Within PBEsol, the (100) face of UPAs [P4/nmm, No. 129] (5.7 Å slab) is found to have a magnetic moment per atom of 0.44 μB per atom. The neutral H interstitial (Hᵢ) in FeMnBr₄ [R3̄m, No. 166] (pure-element reservoirs, 24-atom supercell) was studied in r2SCAN+rVV10 (remark: doubtful: the cell, or its vacuum, may be too small for this result), where its defect formation energy equals 1.14 eV. Within rMS-RPBEl, Mn₂NiCo [P4/mmm, No. 123] (remark: doubtful: it includes the strain energy of another functional's geometry) is found to have an enthalpy of mixing ΔH_mix from the Pm3̄m end members NiMn and CoMn of -16.62 meV per atom. Within PBEsol+DMFT, the (10-10) surface of CrRu2 [P63/mmc] (7.1 Å film) is found to have a maximum dynamically screened moment of a d shell in the paramagnetic state of 2.453 Bohr magnetons and a largest equal-time local magnetic moment of any d shell of 3.113 Bohr magnetons.